Mo(110) with a single adatom, reaction Mo(CO)3* → Mo(CO)3(g) at the added Mo atom (originally bonded to 4 Mo), in-plane supercell area: 1.75 nm2 / RPBE//r2SCAN+rVV10 (remark: not checked against measurements; a state may be metastable; a structure isn't fully relaxed) / desorption energy of the etch product: 4.22 eV
[WO(C4H4O6)(OH)2(H2O)](aq), distorted octahedral, singlet, ligand bound by 1 alcohol O and 1 carboxyl O, protonated at alcohol O and carboxyl O; ligand, in any protonation state: L-tartrate / B3LYP-D4/C-PCM with no outer waters / O-H bond length of the most positive H: 0.977 Å / zero-point energy: 391.2 kJ/mol / coordination number of W: 6
product complex of the gas-phase silylation Rh(cod)Cp + SiH4 → Rh(SiH3)(cod) + CpH, singlet; cod: 1,5-cyclooctadiene / ωB97X-D3(BJ) / Rh-C distance (bond that the reaction breaks): 2.14 Å / Rh-C Mayer bond order (bond that the reaction breaks): 2.29 / H-Si distance (bond that the reaction breaks): 2.57 Å / H-Si Mayer bond order (bond that the reaction breaks): 0.00 / Rh-Si distance (bond that the reaction forms): 2.37 Å / Rh-Si Mayer bond order (bond that the reaction forms): 0.81
β-phase Si3N4 (0001) facet with areal densities [Si-H] = 6.0 nm⁻² and [NH] = 6.0 nm⁻², aniline adsorbed, 1.50 nm² periodic slab model / transition-state theory on optB88-vdW//r2SCAN+rVV10 (remark: not checked against measurements) / Arrhenius activation energy of molecular desorption (250 °C): 0.64 eV / log10 of the rate constant of molecular desorption in s⁻¹ (150 °C): 9.3 / log10 of the rate constant of molecular desorption in s⁻¹ (250 °C): 10.8 / log10 of the rate constant of molecular desorption in s⁻¹ (350 °C): 11.8 / log10 of the rate constant of molecular desorption in s⁻¹ (450 °C): 12.4
(111)-oriented CoSi2 with a bare surface ending in the atomic planes Si, Co, Si, C atom (bonded to 3 H and C) of intact adsorbed acetic acid, adsorption density 0.91 nm⁻² / PBEsol ΔSCF on r2SCAN+rVV10 geometries (remark: its lab check passed, but had no case like this; at best metastable, as a reacted form is lower; the hole is probably overscreened in this small cell; a charge-transfer final state, so the main line may lie higher) / core-level C 1s binding energy (from the Fermi level, calibrated to one measured line): 286.10 eV
gaseous [InF]2 / PBE0-D3(BJ) / dipole moment: 0.01 D / HOMO energy: -6.69 eV / calculated HOMO-LUMO gap: 5.27 eV / zero-point energy: 8.7 kJ/mol / standard entropy at 298 K: 336 J/(mol K) / harmonic wavenumber of the strongest infrared band: 353 cm-1
melt-quenched amorphous InGaZnO4 (quench rate 270 K/ps), O atom (bonded to 2 In and 2 Ga; 2.53 Å from the defect) at an O vacancy holding one H (charge -1; as H on metal; the missing O was bonded to 1 In, 1 Ga and 2 Zn; nearest metals Zn at 1.7 Å, Zn at 1.8 Å, Ga at 1.8 Å, In at 2.6 Å and Zn at 3.3 Å) / LAK on r2SCAN geometries (remark: such values missed their lab check; a learned potential made the glass; it may ionize in a larger cell; metals trap two of the electrons, and in HSE06 such forms are almost never as stable as charge +1) / quadrupole coupling C_Q of ¹⁷O: 2.14 MHz
Zr on Cl's site in free-standing monolayer ZrNCl (β) / HSE06 (remark: a shallow level, mostly set by the cell's size; depends on the cell's size; such values missed their lab check) / transition level above valence band (+1/0): 2.54 eV / transition level below conduction band (+1/0): 0.35 eV / transition level relative to the vacuum level (+1/0): -4.89 eV
manganese at the coincidence-lattice interface of ruthenium (0001) with the titanium-terminated (111) face of TiN, solute on the most compressed Ru site, one per 1.01 nm², 16:13 cell match, 13.9° rotation, TiN strain 0.3% and 0.3% / r²SCAN (remark: not checked against measurements; an idealized interface, with no sites tried inside the TiN) / segregation energy from a substitutional site in bulk Ru (negative if bound): -0.12 eV
amorphous In-Ga-Zn-O (In:Ga:Zn = 4:2:3), O atom (bonded to 2 In, 1 Ga and 1 Zn; 3.72 Å from the defect) at an O vacancy holding two H (charge 0; as two H on metals; the missing O was bonded to 4 In; nearest metals In at 2.1 Å, In at 2.2 Å, In at 2.6 Å, In at 2.6 Å and In at 3.3 Å) / LAK on r2SCAN geometries (remark: such values missed their lab check; a learned potential made the glass) / quadrupole coupling C_Q of ¹⁷O: 3.14 MHz
substitutional H on an O site in amorphous gallium zinc oxide (Ga/Zn = 2/1), total charge -1, r(H–Ga)₁ = 1.64 Å, r(H–Ga)₂ = 1.73 Å, r(H···O) = 2.33 Å to the nearest O / r²SCAN (remark: a learned potential made the glass; this method's wavenumbers just missed their lab check) / highest harmonic wavenumber of H: 1743 cm-1 / Bader charge of H: -0.45 e
rutile modification of TiO2, (100) film strained 50% of the way to the lattice of WO2, space group Pnnm / r2SCAN+rVV10 (remark: not checked against measurements; its symmetry isn't settled) / share of O in the valence band edge: 0.92 / share of Ti in the valence band edge: 0.08 / share of Ti in the conduction band edge: 0.94 / share of O in the conduction band edge: 0.06